Simulation summary

formula; symmetry; case; measured; theory; remark; result
rutile MoO2; P42/mnm; (101) surface, 5.2 Å film; -; DFT (r2SCAN); -; surface energy 1.22 J/m²
KN2O2SF5; P2_1/m, no. 11; phosphorus atom occupying a nitrogen lattice site (2-fold site), 1 of 8 replaced; -; r2SCAN+D4; -; substitution energy 0.10 eV
Ba2BiI (barium bismuth iodide); R-3m, no. 166; -; -; WC; -; calculated lowest direct band-gap energy E_dir 0.966 eV
YAgS2 (yttrium silver sulfide); C2/m, no. 12; neutral yttrium vacancy defect, supercell of 32 atoms; -; hybrid DFT (HSE06); -; "calculated largest energy gap near the Fermi level 2.783 eV; calculated occupied-unoccupied gap 0.000 eV"
ZrTa2NbN4 (zirconium tantalum niobium nitride); P4mm, no. 99; -; -; PET-MAD-S 1.6 (machine-learned potential); -; "G_VRH 86.00 GPa; isotropic Young's modulus in the Voigt–Reuss–Hill (VRH) scheme 232.6 GPa; C11 416.0 GPa; C12 276.6 GPa; C13 126.2 GPa; C33 481.7 GPa"
Ba-Ca-Ni compound Ba3CaNi; R-3m, no. 166; zinc atom occupying a nickel lattice site, 1 of 7 replaced; -; PET-OMat-S (machine-learned potential); -; substitution energy -0.19 eV
Mg2Sc2Ir4B; I4/mmm; Cd substituting for Mg, 1 in 8; -; r2SCAN+D3(BJ); -; substitution energy 0.93 eV
YPd2Ge2; I4/mmm; (100) surface, 4.2 Å film; -; DFT (PBEsol); -; work function 4.50 eV
Al8PAs5Sb2; Cm, no. 8; neutral arsenic vacancy defect (site 4 of 5), 32-atom supercell, referenced to the pure elements; -; DFT (LDA); doubtful: it includes the strain energy of another functional's geometry; ΔE_f 3.65 eV
Fe-Ir-Pt compound Fe2Ir4Pt3; C2/m, no. 12; -; -; hybrid DFT (HSE06); "not the ground state; doubtful"; ΔH_f -0.15 eV atom⁻¹
SiC; P3m1, no. 156; chlorine atom occupying a carbon lattice site (site 2 of 5), 1 of 20 replaced; undoped SiC (phase not stated): band gap 2.86 eV (indirect); LMBJ; doubtful: the cell, or its vacuum, may be too small for this result; "calculated largest energy gap near the Fermi level 1.831 eV; calculated occupied-unoccupied gap 0.000 eV"
GdPd2Ga3; P6/mmm; -; -; PBEsol+SOC; -; total magnetic moment per atom 1.16 μB/atom
Rh-Bi compound RhBi4; C2/m, no. 12; neutral rhodium vacancy defect, supercell of 30 atoms; -; DFT (PBEsol); -; DOS near E_F (about ±0.4 eV) 0.542 states/eV per atom
Mg-Fe-Sn compound MgFe4Sn6; I-42m, no. 121; (001) surface, 9.5 Å thick; -; SevenNet-0 (machine-learned potential); -; surface energy 0.90 J/m²
Hf2CoAu; P21/m; (100) surface, 10.0 Å film; -; HISS; -; calculated bandgap 0.00 eV
Sc-Nb-Ru-Rh compound ScNbRuRh; F-43m, no. 216; (110) surface, 11.2 Å thick; -; DFT (PBEsol); -; work function 4.26 eV
NaBaAgSnSe4; I-4, no. 82; -; -; mBEEF; -; hole effective mass (harmonic mean over directions) 0.959 m_e
Ti8ZnSb2 (titanium zinc antimonide); P-1, no. 2; neutral titanium vacancy defect (site 3 of 4), 33-atom supercell, referenced to the pure elements; -; r2SCAN+SOC; doubtful: it includes the strain energy of another functional's geometry; ΔE_f 1.58 eV
Cd6SSe2Te3; Cm, no. 8; magnesium atom occupying a cadmium lattice site (site 5 of 6), 1 of 18 replaced; -; r2SCAN+D3(BJ)-ATM; doubtful: it includes the strain energy of another functional's geometry; substitution energy -1.45 eV
In3Ga2Al3P8; Pm; neutral P-on-Ga antisite (site 1 of 2), 32-atom cell, from the pure elements; -; DFT (PBEsol); -; ΔE_f 2.24 eV
Nb3CN2; P-6m2, no. 187; neutral niobium vacancy defect (site 3 of 3), supercell of 48 atoms; -; DFT (PBEsol); -; DOS near E_F (about ±0.4 eV) 0.360 states/eV per atom
Co4AgSe8 (cobalt silver selenide); F-43m, no. 216; (001) surface, 10.0 Å thick; -; HSE12; -; DOS near E_F (about ±0.2 eV) 0.292 states/eV per atom
BaMgH4 (barium magnesium hydride); Cmcm, no. 63; gallium atom occupying a magnesium lattice site, 1 of 8 replaced; -; hybrid DFT (HSE06); -; "calculated largest energy gap near the Fermi level 2.469 eV; calculated occupied-unoccupied gap 0.000 eV"
TiFe2Co5; I4/mmm; (100) surface, 5.8 Å film; -; DFT (r2SCAN); doubtful; work function 4.64 eV
MgAl2Se4 (magnesium aluminum selenide); P-42m, no. 111; sulfur atom occupying a selenium lattice site, 1 of 16 replaced; -; DFT (PBEsol); -; "calculated largest energy gap near the Fermi level 2.017 eV; calculated occupied-unoccupied gap 2.017 eV"
Sc7CBr12; R3, no. 146; iodine atom occupying a bromine lattice site (site 3 of 4), 1 of 24 replaced; -; DFT (r2SCAN); -; DOS near E_F (about ±0.4 eV) 0.388 states/eV per atom
PdF4 (palladium fluoride); I4_1md, no. 109; silver atom occupying a palladium lattice site, 1 of 8 replaced; -; hybrid DFT (HSE06); -; substitution energy 3.16 eV
WMoS3Se; -; sheet; -; optB86b-vdW; doubtful; ionization energy 6.04 eV
KCuTe; P-6m2; -; -; SevenNet-l3i5 (machine-learned potential); -; "G_VRH 13.84 GPa; isotropic Young's modulus in the Voigt–Reuss–Hill (VRH) scheme 35.54 GPa; C11 78.43 GPa; C12 37.37 GPa; C13 9.38 GPa; C33 26.42 GPa"
Y-Hf-Cu compound YHfCu4; P4/mmm, no. 123; silver atom occupying a copper lattice site (10-fold site), doped with 12.5% silver; -; hybrid DFT (HSE06); -; DOS near E_F (about ±0.4 eV) 0.309 states/eV per atom
Zr-Ag compound ZrAg4; I4/m, no. 87; (110) surface, 9.2 Å thick; -; DFT (r2SCAN); -; DOS near E_F (about ±0.2 eV) 0.581 states/eV per atom
GdCu2O4 (gadolinium copper oxide); I4_1/a, no. 88; neutral gadolinium antisite on the copper site, supercell of 28 atoms; -; HISS; -; "total spin magnetic moment of the cell 39 Bohr magnetons; maximum site-projected spin moment 6.941 Bohr magnetons"